## gaseous CHI3, name: triiodomethane
binary-encounter-Bethe (BEB) theory on G0W0 levels//ωB97X-D3(BJ) results
remark: not checked against measurements
70 eV total electron ionisation (EI) cross-section: 18.6 Å²
100 eV total electron ionisation (EI) cross-section: 17.0 Å²
200 eV total electron ionisation (EI) cross-section: 12.3 Å²
500 eV total electron ionisation (EI) cross-section: 6.75 Å²
1000 eV total electron ionisation (EI) cross-section: 3.97 Å²

## gaseous AlHBr, name: bromohydridoaluminium
binary-encounter-Bethe (BEB) theory on G0W0 levels//ωB97X-D3(BJ) results
remark: not checked against measurements
70 eV total electron ionisation (EI) cross-section: 8.24 Å²
100 eV total electron ionisation (EI) cross-section: 7.49 Å²
200 eV total electron ionisation (EI) cross-section: 5.39 Å²
500 eV total electron ionisation (EI) cross-section: 2.94 Å²
1000 eV total electron ionisation (EI) cross-section: 1.72 Å²

## gaseous nOctSH, name: 1-octanethiol
binary-encounter-Bethe (BEB) theory on G0W0 levels//ωB97X-D3(BJ) results
remark: not checked against measurements
70 eV total electron ionisation (EI) cross-section: 27.6 Å²
100 eV total electron ionisation (EI) cross-section: 26.5 Å²
200 eV total electron ionisation (EI) cross-section: 20.6 Å²
500 eV total electron ionisation (EI) cross-section: 11.9 Å²
1000 eV total electron ionisation (EI) cross-section: 7.16 Å²

## gaseous AlH(NCO), name: hydrido(isocyanato)aluminium
binary-encounter-Bethe (BEB) theory on G0W0 levels//ωB97X-D3(BJ) results
remark: not checked against measurements
70 eV total electron ionisation (EI) cross-section: 8.22 Å²
100 eV total electron ionisation (EI) cross-section: 7.99 Å²
200 eV total electron ionisation (EI) cross-section: 6.37 Å²
500 eV total electron ionisation (EI) cross-section: 3.77 Å²
1000 eV total electron ionisation (EI) cross-section: 2.30 Å²

## gaseous InMe2(iBu), name: isobutyldimethylindium
binary-encounter-Bethe (BEB) theory on G0W0 levels//ωB97X-D3(BJ) results
remark: not checked against measurements
70 eV total electron ionisation (EI) cross-section: 23.5 Å²
100 eV total electron ionisation (EI) cross-section: 22.7 Å²
200 eV total electron ionisation (EI) cross-section: 18.0 Å²
500 eV total electron ionisation (EI) cross-section: 10.6 Å²
1000 eV total electron ionisation (EI) cross-section: 6.45 Å²

## gaseous Zn(OH)(Me-amd), name: (N,N'-dimethylacetamidinato)(hydroxo)zinc
binary-encounter-Bethe (BEB) theory on G0W0 levels//ωB97X-D3(BJ) results
remark: not checked against measurements
70 eV total electron ionisation (EI) cross-section: 19.4 Å²
100 eV total electron ionisation (EI) cross-section: 19.6 Å²
200 eV total electron ionisation (EI) cross-section: 16.6 Å²
500 eV total electron ionisation (EI) cross-section: 10.4 Å²
1000 eV total electron ionisation (EI) cross-section: 6.55 Å²

## gaseous GaMe2(SH), name: dimethyl(sulfanyl)gallium
binary-encounter-Bethe (BEB) theory on G0W0 levels//ωB97X-D3(BJ) results
remark: not checked against measurements
70 eV total electron ionisation (EI) cross-section: 13.9 Å²
100 eV total electron ionisation (EI) cross-section: 13.3 Å²
200 eV total electron ionisation (EI) cross-section: 10.5 Å²
500 eV total electron ionisation (EI) cross-section: 6.27 Å²
1000 eV total electron ionisation (EI) cross-section: 3.87 Å²

## gaseous Ga(OSiH3), name: (siloxo)gallium
binary-encounter-Bethe (BEB) theory on G0W0 levels//ωB97X-D3(BJ) results
remark: not checked against measurements
70 eV total electron ionisation (EI) cross-section: 9.19 Å²
100 eV total electron ionisation (EI) cross-section: 8.94 Å²
200 eV total electron ionisation (EI) cross-section: 7.25 Å²
500 eV total electron ionisation (EI) cross-section: 4.47 Å²
1000 eV total electron ionisation (EI) cross-section: 2.81 Å²

## gaseous InH3(NHMe2), name: (dimethylamine)trihydridoindium
binary-encounter-Bethe (BEB) theory on G0W0 levels//ωB97X-D3(BJ) results
remark: not checked against measurements
70 eV total electron ionisation (EI) cross-section: 14.4 Å²
100 eV total electron ionisation (EI) cross-section: 14.0 Å²
200 eV total electron ionisation (EI) cross-section: 11.2 Å²
500 eV total electron ionisation (EI) cross-section: 6.72 Å²
1000 eV total electron ionisation (EI) cross-section: 4.12 Å²

## gaseous PtO(OH)2, name: dihydroxooxoplatinum
binary-encounter-Bethe (BEB) theory on G0W0 levels//ωB97X-D3(BJ) results
remark: not checked against measurements
70 eV total electron ionisation (EI) cross-section: 11.3 Å²
100 eV total electron ionisation (EI) cross-section: 11.5 Å²
200 eV total electron ionisation (EI) cross-section: 9.76 Å²
500 eV total electron ionisation (EI) cross-section: 6.09 Å²
1000 eV total electron ionisation (EI) cross-section: 3.78 Å²